Computed values

Cs3CuF6 (P-1, no. 2) was studied in PBEsol+U, where its magnetization M equals 0.2 μB/atom.

Within r2SCAN+rVV10, Sr4CoCuAg2N2 (I4/mmm, no. 139) is found to have a magnetization M of 0.1 μB/atom.